vanadium dioxyfluoride (space group P21/c) / r2SCAN / shear modulus 22 GPa / Young's modulus 46 GPa
iron tetrafluoride (space group C2/c), temperature: 300 / Boltzmann equation in r2SCAN+U / mean width of the phonons, as a share of their frequency, at 300 K by the Boltzmann equation in r2SCAN+U 4.82 % / share of the lattice thermal conductivity that is tunnelling between modes at 300 K by the Boltzmann equation in r2SCAN+U 42.63 %
CsRu(CN)3 (space group I-43m) / r2SCAN+rVV10 / shear modulus 29 GPa / Young's modulus 78 GPa
CsCu4S3 (101) surface (space group P4/mmm) / r2SCAN+rVV10 / surface energy 0.46 J/m²
Ba4Bi2O (space group I4mm) / r2SCAN+rVV10 / lattice thermal conductivity along a at 300 K by the Boltzmann equation in r2SCAN 1.61 W/(m K) / lattice thermal conductivity along b at 300 K by the Boltzmann equation in r2SCAN 1.61 W/(m K) / lattice thermal conductivity along c at 300 K by the Boltzmann equation in r2SCAN 0.79 W/(m K) / free path beyond which half of the heat is carried at 300 K by the Boltzmann equation in r2SCAN 15.3 nm / mean lattice thermal conductivity with one isotope of each element at 300 K by the Boltzmann equation in r2SCAN 1.33 W/(m K) / share of the heat-carrying phonons' scattering that is by four-phonon collisions at 300 K by the Boltzmann equation in r2SCAN 12.0 %
HgTe4 (space group P3121) / r2SCAN+rVV10 / volume 32.8 Å³ per atom
Mn3PtO6 (space group Cmmm) / r2SCAN+U / bulk modulus 182 GPa
In2HfO5 (space group Pnma) / r2SCAN / energy of formation -2.47 eV per atom
TiAuGa (space group F-43m), temperature: 300 / Boltzmann equation in PET-MAD, on a structure that the potential relaxed and DFT didn't / share of the lattice thermal conductivity that is tunnelling between modes at 300 K by the Boltzmann equation in a learned potential 2.00 % / share of the heat-carrying phonons' scattering that is by four-phonon collisions at 300 K by the Boltzmann equation in a learned potential 8.0 % / free path beyond which half of the heat is carried at 300 K by the Boltzmann equation in a learned potential 157.6 nm / lattice thermal conductivity along a at 300 K by the Boltzmann equation in a learned potential 15.36 W/(m K) / lattice thermal conductivity along b at 300 K by the Boltzmann equation in a learned potential 15.36 W/(m K) / lattice thermal conductivity along c at 300 K by the Boltzmann equation in a learned potential 15.36 W/(m K)
ReMn2B (space group Cmcm) / r2SCAN / density 11.63 g/cm³ / energy above competing phases -2 meV/atom / cohesive energy 5.30 eV/atom / states at Fermi level 0.32 per eV per atom
TiSnF6 (space group P1) / r2SCAN (remark: without LO-TO splitting) / top optical phonon 649 cm⁻¹
NaPd3Hg5 (space group Amm2) / r2SCAN / energy of formation -0.22 eV per atom